When SiHCl3 + PH3 → PH2SiCl3 + H2 (gas-phase protonolysis) is calculated with ωB97M-V//ωB97X-D3(BJ), the Eckart tunnelling factor κ at 100 °C for the highest TS is 16, the Eckart tunnelling factor κ at 200 °C for the highest TS is 3.8, the Eckart tunnelling factor κ at 300 °C for the highest TS is 2.3 and the Eckart tunnelling factor κ at 400 °C for the highest TS is 1.8.

When an O atom (neighbours Ga at 1.88 Å (which has 4 O), Zn at 2.00 Å (4 O), In at 2.21 Å (6 O), Zn at 2.35 Å (4 O)) in amorphous InGaZnO_x (In/Ga/Zn molar ratio 1/1/4) (defect-free, quenched sample 6, 1 eV broadening, energy scale calibrated to ZnO's measured peak) is calculated with r2SCAN with half a core hole (remark: such values missed their lab check; a learned potential made the glass), the photon energy at which the O K-edge absorption cross section first reaches 0.25 Mb is 532.08 eV, the O K-edge XAS intensity-weighted average energy (IWAE, 528–548 eV) is 538.72 eV, the O K-edge XANES peak energy (peak 1 of 4) is 534.3 eV, the E_peak (O K-edge XAS, 2nd of 4 peaks) is 539.8 eV, the photon energy at the 3rd of 4 O K-edge absorption maxima is 544.1 eV and the O K-edge XAS peak position (4th of 4 peaks) is 547.3 eV.

When the reaction Ni(CH3N(CH3)CH2CHN(CH3)CH3)* → Ni* + CH3N(CH3)CH2CHN(CH3)CH3* on Ni/Si-terminated NiSi(010) (axes b < a < c) is calculated with harmonic transition-state theory on rev-vdW-DF2 (remark: this method missed its lab check on barriers), the lg(k_fwd/s⁻¹) at 200 °C is 5.2, the lg(k_fwd/s⁻¹) at 300 °C is 6.9, the lg(k_fwd/s⁻¹) at 400 °C is 8.0 and the lg(k_rev/s⁻¹) at 300 °C, site-normalised, unit coverages is 7.4.

We ran GGA-PBEsol on anti-site disordering in Co2Si (dicobalt silicide) (Pnma, No. 62) (long-range order parameter 0.91, where 1 is ordered and 0 random, begun with parallel moments) and found that its d_min(Si–Si) is 2.37 Å, its minimum Si–Co nearest-neighbor distance is 2.19 Å and its d_min(Co–Co) is 2.27 Å.

When an O atom (in C10H24N3O3W; bonded to O and C) of the adsorbed product of the step O-W(NtBu)2(NMe2)* + O3 → O-W(NtBu)2(NMeCH2-OOOH)* (earlier: W(NtBu)2(NMe2)2 binds at O-H and loses NMe2 as HNMe2) on hydroxylated α-cristobalite SiO2(101) (single silanols, 4.9 OH/nm²) (coverage 0.61 per nm²) is calculated with r2SCAN on r2SCAN+rVV10 geometries (remark: the product may have lower forms; less sure, as electrons probably drifted into a level that the hole pulls down), the Bader charge on O in the core-hole state, including the charge of the hole is -0.29 e and the Bader electrons gained by the adsorbate upon core-hole creation (overestimates the charge transfer) is 0.12.

We ran r2SCAN+rVV10 on the reaction Si-C + CH3OH → Si-OCH3 + H-C of one molecule with one Si-C bond in amorphous Si-O-C network in which 9% of the atoms are C and none are H (model stoichiometry Si42C10O64) (at one 1.93 Å bond picked as typical, with the attacked Si bonded to 2 O and 2 C, and the leaving C to 4 Si at angles of 109°, 113° and 117° to the bond) (remark: this method missed its lab check on reaction energies; the glass is a bond-switching model; other bonds change too) and found that its product-state energy with the free molecule plus empty glass as the zero of energy (negative = more stable) is -0.46 eV.

We ran r2SCAN+rVV10//rev-vdW-DF2 on RuHF4 adsorbed on Al/Ru-terminated RuAl(110) (remark: the same calculation in rev-vdW-DF2 missed its lab check; the slab's lower magnetic state isn't used) and found that its formation energy (reference species: Ru(s), HF(g), H2(g)) is -1.58 eV.

When a single Y adatom on Zn(0001) is calculated with RPBE (remark: the same calculation in r2SCAN+rVV10 missed its lab check on metal adatoms), the energy of adsorption from the free atom (negative for stable adsorption) is -2.752 eV.

When the reaction 5 Ti(N(CH3)2)2Cl2(g) + 13 SiH3CH3(g) → Ti5Si3(s) + 10 CH3NCH2(g) + 10 SiH3Cl(g) + 3 H2(g) + 13 CH4(g) is calculated with ωB97M(2) with measured sublimation enthalpies and rev-vdW-DF2's formation energy of the solid (remark: the same calculation in ωB97M-V missed its lab check), the reaction enthalpy at 298 K is 10.72 eV.

We ran PBEsol on HSE06 geometries on a substitutional Si impurity at the Hf site neighboring a substitutional Y impurity at the Hf site in HfO2 (hafnium(IV) oxide) (Pca21, No. 29) (charge 0, spin 1/2, about C1 symmetry, nucleus: Hf with 7 O at 2.08 to 2.34 Å, 3.38 Å from the atom with the most spin) (remark: a lower, rearranged state exists; the electron may be partly the host's own) and found that its local spin population from Voronoi analysis is -0.001 electrons.

We ran PBE0-D3(BJ)/SMD//B3LYP-D4 on the aqueous cleavage of the Ga-O bond of Ga(OH)2(H2O)-OZn(OH)(H2O)2 (a cluster model of an oxide of In, Ga, Zn or Sn, such as IGZO or ITO) by water (3 further explicit waters, in pure water, hydrolysis) (remark: this method missed its lab check; includes the metal's uptake of water; the metal may hold too few waters; forms with a further bridge, which can be much lower, were left out) and found that its free energy barrier to Ga–O bond breaking measured from the isolated reactants at 25 °C is 37.7 kJ mol⁻¹.

When the etch step Cl2(g) → Cl (near the surface, with no covalent bond to it) + Cl (on the site's own Si), with the surface's Si-Cl parted, which frees Cl, where Cl isn't free, but shares its unpaired electron with Cl, 2.6 Å away (the first reaction of Cl2 near the Si-N back bond (to *N) of (*N)2(*NH)SiCl) on Cl/NH-terminated β-Si3N4(0001) (6.0 Cl/nm², 6.0 NH/nm²) (1.50 nm² cell) is calculated with rev-vdW-DF2//r2SCAN+rVV10 (remark: r2SCAN+rVV10 missed its lab check on barriers; a spin crossing wasn't calculated; another bond may react more easily; its electronic state is in doubt), the activation energy from the adsorbed state is 2.98 eV, the transition-state energy relative to the separated reactants is 2.80 eV, the barrier height for the reverse reaction is 0.93 eV and the overall activation barrier (maximum energy increase from any state to a subsequent one) is 2.98 eV.

We ran rev-vdW-DF2//r2SCAN+rVV10 on the reaction NH3(g) + C2H5* → NH2* + C2H6(g) (exchange with a surface group; the molecule's H atom bonds to the surface group's C atom, and the rest of the molecule stays on the surface) at a surface Al atom on AlN(10-10), otherwise clean (a neighbouring N bears H, 1.23 nm² cell) (remark: not checked against measurements) and found that its reactant adsorption energy (negative if bound) is -1.92 eV, its reaction energy with reactants and products at infinite separation is -1.15 eV, its energy of the adsorbed products relative to the separated reactants, prior to desorption is -1.53 eV and its volatile by-product desorption energy is 0.39 eV.

We ran HISS on a Ge dangling bond (backed by two Si and one Ge) with P in place of the Ge near the interface of SiO2 on relaxed Si0.25Ge0.75(001) (1.4 Å into the Si0.25Ge0.75 from interface 1) (remark: one site in one model; shallow levels aren't counted) and found that its charge state with the lowest formation energy at every Fermi level in the Si0.25Ge0.75 gap is 0.00 e.

We ran LC-ωPBE-D3(BJ)/SMD//B3LYP-D4 on the aqueous-phase Si-H cleavage reaction between HF and the Si(SiH3)3-H cluster representing silicon (4 further explicit waters, etchant at 1 mol/L, associative path) (remark: this method missed its lab check; the vibrations don't confirm a saddle) and found that its Gibbs activation energy ΔG‡ of TS1 measured from the separate reactants (2 H transfers with formation of the Si-F bond, 25 °C) is 90.3 kJ mol⁻¹.

When Ge-N bond breaking by aqueous HF etchant on surface-oxidized Ge nitride (surface cluster model GeF3-NH2) (3 further explicit waters, etchant at 1 mol/L, associative path) is calculated with PBE0-D3(BJ)/SMD//B3LYP-D4 (remark: this method missed its lab check), the Gibbs free energy of the reactant complex relative to the separated reactants at 25 °C is 26.1 kJ mol⁻¹, the ΔG(INT1, adduct) at 25 °C relative to separated reactants is -22.2 kJ mol⁻¹, the free energy of the second transition state (2 hydrogen transfers) with respect to the isolated reactants at 25 °C is -21.4 kJ mol⁻¹, the Gibbs free energy of the second intermediate (adduct) relative to the separated reactants at 25 °C is -46.1 kJ mol⁻¹, the Gibbs free energy of TS3 (Ge-O bond formation) relative to the separated reactants at 25 °C is -33.4 kJ mol⁻¹ and the free energy of adduct intermediate IM3 with respect to the isolated reactants at 25 °C is -90.9 kJ mol⁻¹.